{"formula": "tetragonal SiS2", "sg": "I-42d", "case": "[100] axis strained by -4.5%, remaining dimensions unchanged", "xc": "r2SCAN", "lowest zone-centre optic mode frequency (negative when imaginary) [1/cm]": 124.6}
{"formula": "NbMo2Si6", "sg": "C2/m", "xc": "PET-MAD-S 1.6 (machine-learned potential)", "cell volume per atom [Å^3/atom]": 14}